formula, system, method, remark, result
bare (110) face of tungsten, "inhibitor layer of 2,2,6,6-tetramethyl-3,5-heptanedione (enol) (bound by Hthd → C11H19O2* + ½ H2), 1.48 nm² supercell", r2SCAN+rVV10, this method missed its lab check on layers' densities and losses; this form may be reached only by further steps, differential reaction energy per molecule between coverages of 0 and 0.7 nm⁻² -3.69 eV; differential reaction energy per molecule between coverages of 0.7 and 1.3 nm⁻² -3.73 eV; differential reaction energy per molecule between coverages of 1.3 and 2 nm⁻² -0.76 eV
bare Cu(111), "ordered monolayer of the phosphonic acid C12H27O3P (R-PO(OH)2 → RPO3H* + ½ H2, R = dodecyl)", optB88-vdW on rev-vdW-DF2 geometries, "not checked against measurements; a small difference, which magnifies errors", reaction energy per additional molecule as coverage goes from 3.64 to 4.55 nm⁻² (negative if favourable) -3.0 eV; reaction energy per additional molecule as coverage goes from 4.55 to 5.21 nm⁻² (negative if favourable) -2.7 eV
bare α-Al2O3(0001), "ordered monolayer of the carboxylic acid C12H24O2 (R-COOH → RCOO* + H*, R = undecyl, H* on a surface anion)", r2SCAN+rVV10 on rev-vdW-DF2 geometries, "not checked against measurements; a small difference, which magnifies errors", reaction energy per additional molecule as coverage goes from 2.56 to 3.41 nm⁻² (negative if favourable) -3.9 eV; reaction energy per additional molecule as coverage goes from 3.41 to 5.11 nm⁻² (negative if favourable) -2.9 eV
amorphous HfO2 with 6.7 OH per nm², "inhibitor layer of benzenethiol (bound by PhSH + OH* → C6H5S* + H2O), 1.19 nm² cell", optB88-vdW//r2SCAN+rVV10, r2SCAN+rVV10 missed its lab check on layers' densities and losses; one patch of a glass that a learned potential made, differential reaction energy per molecule between coverages of 0 and 0.8 nm⁻² -0.30 eV; differential reaction energy per molecule between coverages of 0.8 and 1.7 nm⁻² -0.14 eV; differential reaction energy per molecule between coverages of 1.7 and 2.5 nm⁻² -0.19 eV; differential reaction energy per molecule between coverages of 2.5 and 3.3 nm⁻² -0.10 eV
β-Si3N4(0001) with 6.0 OH/nm² and 6.0 NH/nm², "inhibitor layer of butanal (bound by butanal + H* → C4H9O*), 1.50 nm² supercell", optB88-vdW//r2SCAN+rVV10, r2SCAN+rVV10 missed its lab check on layers' densities and losses; the slab has a lower form; this layer may not form, differential reaction energy per molecule between coverages of 0 and 0.7 nm⁻² -0.87 eV; differential reaction energy per molecule between coverages of 0.7 and 1.3 nm⁻² -0.90 eV; differential reaction energy per molecule between coverages of 1.3 and 2 nm⁻² -0.94 eV; differential reaction energy per molecule between coverages of 2 and 2.7 nm⁻² -0.74 eV; differential reaction energy per molecule between coverages of 2.7 and 3.3 nm⁻² -0.62 eV; differential reaction energy per molecule between coverages of 3.3 and 4 nm⁻² -0.52 eV
"Si(100)-(2×1), with one Cl on each dimer atom", "inhibitor layer of butanethiol (bound by BuSH + Cl* → C4H9S* + HCl), 1.18 nm² cell", optB88-vdW//r2SCAN+rVV10, r2SCAN+rVV10 missed its lab check on layers' densities and losses; this layer may not form, differential reaction energy per molecule between coverages of 0 and 0.8 nm⁻² 0.00 eV; differential reaction energy per molecule between coverages of 0.8 and 1.7 nm⁻² -0.04 eV; differential reaction energy per molecule between coverages of 1.7 and 2.5 nm⁻² -0.18 eV; differential reaction energy per molecule between coverages of 2.5 and 3.4 nm⁻² -0.07 eV; differential reaction energy per molecule between coverages of 3.4 and 4.2 nm⁻² -0.06 eV; differential reaction energy per molecule between coverages of 4.2 and 5.1 nm⁻² 0.21 eV
amorphous SiO2 with 4.1 OH/nm², "inhibitor layer of (dimethylamino)dimethyl(octyl)silane (bound by SiMe2(nOct)(NMe2) + H* → SiC10H23* + C2H7N), 1.45 nm² supercell", ωB97M-V//r2SCAN+rVV10, r2SCAN+rVV10 missed its lab check on layers' densities and losses; one patch of a glass that a learned potential made; the slab has a lower form, differential reaction energy per molecule between coverages of 0 and 0.7 nm⁻² -1.55 eV; differential reaction energy per molecule between coverages of 0.7 and 1.4 nm⁻² -1.47 eV; differential reaction energy per molecule between coverages of 1.4 and 2.1 nm⁻² -1.15 eV; differential reaction energy per molecule between coverages of 2.1 and 2.8 nm⁻² -1.14 eV; differential reaction energy per molecule between coverages of 2.8 and 3.4 nm⁻² -0.90 eV
clean Cu2O(111), "ordered monolayer of the thiol C2H6S (R-SH → RS* + H*, R = ethyl, H* on a surface anion)", rev-vdW-DF2, "not checked against measurements; a non-stoichiometric surface may be more stable; a small difference, which magnifies errors; at one density or more, the molecules pull a cation off the surface, and may etch it; at one density or more, includes a rearrangement of the surface", reaction energy per additional molecule as coverage goes from 3.23 to 4.84 nm⁻² (negative if favourable) -1.8 eV
pristine TiN(100), "inhibitor layer of N,N-dimethylaniline (bound by PhNMe2 → C8H10N* + ½ H2), 1.78 nm² supercell", rev-vdW-DF2//r2SCAN+rVV10, r2SCAN+rVV10 missed its lab check on layers' densities and losses; its electronic state is in doubt, differential reaction energy per molecule between coverages of 0 and 0.6 nm⁻² -0.33 eV; differential reaction energy per molecule between coverages of 0.6 and 1.1 nm⁻² -0.55 eV; differential reaction energy per molecule between coverages of 1.1 and 1.7 nm⁻² -0.61 eV; differential reaction energy per molecule between coverages of 1.7 and 2.2 nm⁻² -0.78 eV; differential reaction energy per molecule between coverages of 2.2 and 2.8 nm⁻² 1.50 eV
bare Mo(110), "inhibitor layer of butanoic acid (bound by nPrCOOH → C4H7O* + O* + ½ H2), 1.54 nm² cell", RPBE//r2SCAN+rVV10, r2SCAN+rVV10 missed its lab check on layers' densities and losses; the first product reacted further, differential reaction energy per molecule between coverages of 0 and 0.7 nm⁻² -2.44 eV; differential reaction energy per molecule between coverages of 0.7 and 1.3 nm⁻² -2.30 eV; differential reaction energy per molecule between coverages of 1.3 and 2 nm⁻² -2.00 eV; differential reaction energy per molecule between coverages of 2 and 2.6 nm⁻² -1.80 eV; differential reaction energy per molecule between coverages of 2.6 and 3.3 nm⁻² -1.03 eV; differential reaction energy per molecule between coverages of 3.3 and 3.9 nm⁻² -0.64 eV
bare (111) face of platinum, "inhibitor layer of pyridine (bound by pyridine → C5H4N* + ½ H2), 1.67 nm² supercell", rev-vdW-DF2//r2SCAN+rVV10, r2SCAN+rVV10 missed its lab check on layers' densities and losses, differential reaction energy per molecule between coverages of 3.6 and 4.2 nm⁻² -0.74 eV; differential reaction energy per molecule between coverages of 4.2 and 4.8 nm⁻² -0.05 eV
bare monoclinic WO3(001) substrate, "ordered monolayer of the thiol C12H10S (R-SH → RS* + H*, R = biphenyl-4-yl, H* on a surface anion)", optB88-vdW on rev-vdW-DF2 geometries, "not checked against measurements; a small difference, which magnifies errors; at one density or more, protons moved, so the layer isn't quite the equation's product", reaction energy per additional molecule as coverage goes from 1.84 to 3.69 nm⁻² (negative if favourable) -1.8 eV
bare (0001) face of ruthenium, "inhibitor layer of CF3C2H4SH (bound by CF3C2H4SH → C3H4SF3* + ½ H2), 1.57 nm² supercell", optB88-vdW//r2SCAN+rVV10, r2SCAN+rVV10 missed its lab check on layers' densities and losses, differential reaction energy per molecule between coverages of 3.8 and 4.4 nm⁻² -2.29 eV; differential reaction energy per molecule between coverages of 4.4 and 5.1 nm⁻² -1.34 eV; differential reaction energy per molecule between coverages of 5.1 and 5.7 nm⁻² -1.32 eV; differential reaction energy per molecule between coverages of 5.7 and 6.3 nm⁻² 1.22 eV
amorphous TiO2 with 4.1 OH per nm², "inhibitor layer of pyridine (bound by pyridine + H* → C5H6N*), 1.46 nm² cell", rev-vdW-DF2//r2SCAN+rVV10, r2SCAN+rVV10 missed its lab check on layers' densities and losses; one patch of a glass that a learned potential made, differential reaction energy per molecule between coverages of 0 and 0.7 nm⁻² -1.40 eV
"hydroxylated monoclinic ZrO2(-111), with 4.5 bridging OH per nm²", "inhibitor layer of ethanol (bound by EtOH + OH* → C2H5O* + H2O), 1.33 nm² cell", ωB97M-V//r2SCAN+rVV10, r2SCAN+rVV10 missed its lab check on layers' densities and losses, differential reaction energy per molecule between coverages of 0 and 0.8 nm⁻² -0.22 eV; differential reaction energy per molecule between coverages of 0.8 and 1.5 nm⁻² -0.23 eV; differential reaction energy per molecule between coverages of 1.5 and 2.3 nm⁻² -0.17 eV; differential reaction energy per molecule between coverages of 2.3 and 3 nm⁻² -0.27 eV; differential reaction energy per molecule between coverages of 3 and 3.8 nm⁻² -0.18 eV; differential reaction energy per molecule between coverages of 3.8 and 4.5 nm⁻² -0.23 eV
bare wurtzite ZnO(10-10), "ordered monolayer of the phosphonic acid C7H9O3P (R-PO(OH)2 → RPO3H* + H*, R = benzyl, H* on a surface anion)", BEEF-vdW on rev-vdW-DF2 geometries, "not checked against measurements; a small difference, which magnifies errors; at one density or more, protons moved, so the layer isn't quite the equation's product", reaction energy per additional molecule as coverage goes from 2.39 to 2.98 nm⁻² (negative if favourable) -2.7 eV; reaction energy per additional molecule as coverage goes from 2.98 to 3.98 nm⁻² (negative if favourable) -1.2 eV
amorphous MoO3 with 4.1 OH/nm² (model of the native oxide on Mo), "inhibitor layer of butanal (bound by butanal → C4H8O*), 1.46 nm² supercell", ωB97M-V//r2SCAN+rVV10, r2SCAN+rVV10 missed its lab check on layers' densities and losses; one patch of a glass that a learned potential made; some protons have moved; this layer may not form, differential reaction energy per molecule between coverages of 0 and 0.7 nm⁻² -0.70 eV; differential reaction energy per molecule between coverages of 0.7 and 1.4 nm⁻² -0.84 eV; differential reaction energy per molecule between coverages of 1.4 and 2 nm⁻² -0.77 eV; differential reaction energy per molecule between coverages of 2 and 2.7 nm⁻² -0.37 eV; differential reaction energy per molecule between coverages of 2.7 and 3.4 nm⁻² -0.48 eV; differential reaction energy per molecule between coverages of 3.4 and 4.1 nm⁻² -0.44 eV